Simulation summary

crystal & symmetry & method & single-crystal elastic constant C11 [GPa] & single-crystal elastic constant C12 [GPa] & single-crystal elastic constant C13 [GPa] & single-crystal elastic constant C22 [GPa] & single-crystal elastic constant C23 [GPa] & single-crystal elastic constant C33 [GPa] \\
\hline
CaMgGa$_{6}$ & Pmm2 & r2SCAN & 104 & 49.3 & 36.0 & 86.8 & 26.0 & 86.6 \\